{"formula": "keutschite (AgCu2AsS4)", "xc": "r²SCAN", "average Ag Bader charge [e]": 0.45, "average Cu Bader charge [e]": 0.57, "average As Bader charge [e]": 1.05, "average S Bader charge [e]": -0.66}
{"formula": "Mo3 Nb1 W2", "sg": "#65", "xc": "r²SCAN", "average Nb Bader charge [e]": 0.74, "average W Bader charge [e]": -0.30, "average Mo Bader charge [e]": -0.04}